DFT results

## non-crystalline In–Ga–Zn oxide with [In]:[Ga]:[Zn] = 1:3:6, O atom (bonded to 1 Ga and 2 Zn; to 2 Ga and 1 Zn without the defect; 3.68 Å from the defect) at interstitial H (charge +1; as a hydroxyl; nearest metals Ga at 2.4 Å, Zn at 2.4 Å, Zn at 2.6 Å, Ga at 3.2 Å and Zn at 3.4 Å)
r2SCAN results
remark: such values missed their lab check; a learned potential made the glass
C_Q(¹⁷O): -2.92 MHz
electric-field-gradient (EFG) asymmetry η: 0.42

## β-Si₃N₄(0001) with 6.0 OH/nm² and 6.0 NH/nm², Hf(NO3)4 adsorbed, 1.50 nm² supercell, gas pressure 10 Pa
transition-state theory on r2SCAN+rVV10 results
remark: not checked against measurements; includes a surface proton's move; the slab has a lower form
lg θeq for molecular adsorption at 250 °C, with no reactions considered: 0.0